First-principles data

Compound  Space group  System  Method  Remark  Result
Cu<sub>3</sub>S<sub>4</sub>Zr  #121  -  vdW-DF3-opt2  -  density of states within about 0.2 eV of the Fermi energy 1.084 states/eV per atom
Ge<sub>2</sub>Ti<sub>2</sub>VZr  #115  (001) biaxial strain, ε = -0.5%  DFT-LDA  -  density of states within about 0.2 eV of the Fermi energy 0.843 states/eV per atom
TiRuAl2  P4/mmm  -  GGA-PBEsol  -  density of states within about 0.2 eV of the Fermi energy 0.930 states/eV per atom; average Fermi velocity 3.118 10⁵ m/s; G<sub>Hill</sub> 85.67 GPa; Young's modulus E in the Hill approximation 215.8 GPa; elastic tensor component C<sub>11</sub> 257.0 GPa; elastic tensor component C<sub>12</sub> 96.75 GPa
La<sub>2</sub>ScZn  #99  -  HSE  doubtful: it relaxed to a cell whose proportions differ from the given one's by over 8%  density of states within about 0.2 eV of the Fermi energy 0.847 states/eV per atom; average Fermi velocity 3.590 10⁵ m/s; G<sub>Hill</sub> 25.70 GPa; Young's modulus E in the Hill approximation 62.53 GPa; elastic tensor component C<sub>11</sub> 71.84 GPa; elastic tensor component C<sub>12</sub> 16.37 GPa
Ru<sub>5</sub>Si<sub>4</sub>Ta  #123  -  r2SCAN+SOC  -  density of states within about 0.2 eV of the Fermi energy 0.348 states/eV per atom
Mo<sub>5</sub>Nb<sub>2</sub>Ti  #139  -  BEEF-vdW  -  density of states within about 0.2 eV of the Fermi energy 0.791 states/eV per atom
Cu<sub>7</sub>Si  #225  -  TM  -  density of states within about 0.2 eV of the Fermi energy 0.274 states/eV per atom
AuPtTi<sub>6</sub>  #200  keeping the Ti<sub>6</sub>PtIn lattice  r²SCAN  -  density of states within about 0.2 eV of the Fermi energy 1.107 states/eV per atom
CN<sub>2</sub>Nb<sub>4</sub>Ta<sub>2</sub>  #5  -  r²SCAN  -  density of states within about 0.2 eV of the Fermi energy 0.304 states/eV per atom
GaLiMgZn<sub>2</sub>  #119  -  HISS  -  density of states within about 0.2 eV of the Fermi energy 0.367 states/eV per atom
Ta<sub>2</sub>W<sub>3</sub>  #166  -  r2SCAN+SOC  -  density of states within about 0.2 eV of the Fermi energy 0.553 states/eV per atom
Mg3Au2In  P4/mmm  -  GGA-PBEsol  -  density of states within about 0.2 eV of the Fermi energy 0.334 states/eV per atom; isotropically averaged Drude plasma energy 8.202 eV; free-carrier plasma energy in the ab plane 8.461 eV; bare c-axis plasma frequency ω<sub>p</sub>,c 7.657 eV; (ρλ)_avg over directions 9.336 10⁻¹⁶ Ω m²; in-plane ρλ product 8.886 10⁻¹⁶ Ω m²
Al<sub>2</sub>Bi<sub>2</sub>In<sub>3</sub>  #12  keeping the In<sub>3</sub>Ga<sub>2</sub>Bi<sub>2</sub> lattice  r²SCAN  doubtful: it relaxed to a cell whose proportions differ from the given one's by over 8%  density of states within about 0.2 eV of the Fermi energy 0.401 states/eV per atom
D022 Pd<sub>3</sub>Ta  -  -  GGA-PBEsol  -  density of states within about 0.2 eV of the Fermi energy 0.354 states/eV per atom; average Fermi velocity 5.319 10⁵ m/s; isotropically averaged Drude plasma energy 4.461 eV; free-carrier plasma energy in the ab plane 4.651 eV; bare c-axis plasma frequency ω<sub>p</sub>,c 4.054 eV; (ρλ)_avg over directions 14.91 10⁻¹⁶ Ω m²
Ni<sub>2</sub>PdPtV<sub>2</sub>  #25  -1.5% biaxial strain parallel to (100), zero out-of-plane strain  r2SCAN+SOC  -  density of states within about 0.2 eV of the Fermi energy 0.783 states/eV per atom; energy difference ΔE with respect to the unstrained lattice 10.29 meV/atom; average in-plane normal stress (+ tensile, − compressive) -8.903 GPa
NiSe (nickel selenide)  #166  keeping the NiTe lattice  BEEF-vdW  -  density of states within about 0.2 eV of the Fermi energy 1.034 states/eV per atom; average Fermi velocity 2.958 10⁵ m/s
HfNi2Cu  P4/mmm  -  DFT-LDA  -  density of states within about 0.2 eV of the Fermi energy 0.321 states/eV per atom; average Fermi velocity 5.372 10⁵ m/s
BiTi<sub>2</sub>V  #123  -  HSE12s  -  density of states within about 0.2 eV of the Fermi energy 0.768 states/eV per atom; average Fermi velocity 3.459 10⁵ m/s
MgNiScZn  #216  -  HSE  -  density of states within about 0.2 eV of the Fermi energy 0.499 states/eV per atom; average Fermi velocity 6.634 10⁵ m/s; G<sub>Hill</sub> 40.89 GPa; Young's modulus E in the Hill approximation 105.6 GPa; elastic tensor component C<sub>11</sub> 118.6 GPa; elastic tensor component C<sub>12</sub> 67.16 GPa
Fe2PtPd  P4/mmm  +2.4% biaxial strain in the (001) plane  HISS  doubtful: it relaxed to a cell whose proportions differ from the given one's by over 8%  density of states within about 0.2 eV of the Fermi energy 0.254 states/eV per atom; spin polarisation in the vicinity of the Fermi level -33.49 %; largest atomic spin magnetic moment 3.595 μ_B; energy difference ΔE with respect to the unstrained lattice 8.287 meV/atom; average in-plane normal stress (+ tensile, − compressive) 2.985 GPa
GaLa<sub>4</sub>Mg<sub>3</sub>  #166  +3% strain along [1-100], no Poisson relaxation  GGA-PBEsol  -  density of states within about 0.2 eV of the Fermi energy 1.058 states/eV per atom; energy difference ΔE with respect to the unstrained lattice 6.305 meV/atom; uniaxial tensile stress (negative in compression) 2.202 GPa
CsIn<sub>2</sub>KPb<sub>2</sub>  #99  -  HISS  doubtful  density of states within about 0.2 eV of the Fermi energy 0.102 states/eV per atom
Ca<sub>2</sub>CuO<sub>3</sub> (dicalcium cuprate)  #71  (100) biaxial strain, ε = +1%  MS0  -  density of states within about 0.2 eV of the Fermi energy 0.115 states/eV per atom
HfNi<sub>2</sub>P<sub>2</sub>  #164  keeping the TaNi<sub>2</sub>P<sub>2</sub> lattice  r²SCAN  -  density of states within about 0.2 eV of the Fermi energy 0.680 states/eV per atom; isotropically averaged Drude plasma energy 5.628 eV; free-carrier plasma energy in the ab plane 5.509 eV; bare c-axis plasma frequency ω<sub>p</sub>,c 5.857 eV; (ρλ)_avg over directions 8.069 10⁻¹⁶ Ω m²; in-plane ρλ product 8.315 10⁻¹⁶ Ω m²
Sn6PbSi3  R3m  -  r²SCAN  -  density of states within about 0.2 eV of the Fermi energy 0.126 states/eV per atom; G<sub>Hill</sub> 26.81 GPa; Young's modulus E in the Hill approximation 67.91 GPa; elastic tensor component C<sub>11</sub> 83.54 GPa; elastic tensor component C<sub>12</sub> 31.70 GPa; elastic tensor component C<sub>13</sub> 25.98 GPa
Ca<sub>3</sub>MgN  #221  -  HSE12+SOC  -  density of states within about 0.2 eV of the Fermi energy 0.400 states/eV per atom
SrMg4Sc  F-43m  -  WC  -  density of states within about 0.2 eV of the Fermi energy 0.857 states/eV per atom; G<sub>Hill</sub> 20.78 GPa; Young's modulus E in the Hill approximation 52.35 GPa; elastic tensor component C<sub>11</sub> 54.60 GPa; elastic tensor component C<sub>12</sub> 27.23 GPa; elastic tensor component C<sub>44</sub> 27.49 GPa
Ga<sub>4</sub>LuTi<sub>2</sub>  #139  +3.6% strain along [001], no Poisson relaxation  HSE  -  density of states within about 0.2 eV of the Fermi energy 0.529 states/eV per atom
AlAs<sub>3</sub>Ga<sub>4</sub>N<sub>2</sub>  #160  (0001) biaxial strain, ε = -0.5%  r²SCAN  -  density of states within about 0.2 eV of the Fermi energy 0.093 states/eV per atom; energy difference ΔE with respect to the unstrained lattice 0.512 meV/atom; average in-plane normal stress (+ tensile, − compressive) -0.936 GPa
BaIrO<sub>6</sub>Rh  #149  uniaxial [0001] strain of +0.5%  rev-vdW-DF2  -  density of states within about 0.2 eV of the Fermi energy 0.659 states/eV per atom
Au<sub>3</sub>Ru  #187  -  DFT-LDA  -  density of states within about 0.2 eV of the Fermi energy 0.968 states/eV per atom; average Fermi velocity 3.832 10⁵ m/s; spin polarisation in the vicinity of the Fermi level 13.91 %; largest atomic spin magnetic moment 0.571 μ_B
InPtRh<sub>2</sub>  #139  -  SCAN  -  density of states within about 0.2 eV of the Fermi energy 1.259 states/eV per atom; average Fermi velocity 2.212 10⁵ m/s